| formula | expt. | theory | density of states within about 0.2 eV of the Fermi level [states/eV per atom] | mean Fermi velocity [10⁵ m/s] | Drude plasma energy (mean over directions) [eV] | resistivity times mean free path, ρλ (mean over directions) [10⁻¹⁶ Ω m²] |
|---|---|---|---|---|---|---|
| Pt | plasma energy 5.1 eV | LDA | 1.728 | 4.475 | 9.029 | 3.408 |